Calculated properties

compound  space group  functional  result
ordered Mg0.5Hg0.5O  C2/c, monoclinic  PBEsol  mean electron effective mass 0.47 electron masses
Y2VAsO8  I-4m2, tetragonal  mBEEF  hole mass (harmonic mean over directions) 4.132 m_e; energy of mixing from YVO4 and YAsO4 in the I41/amd structure -0.219 meV/atom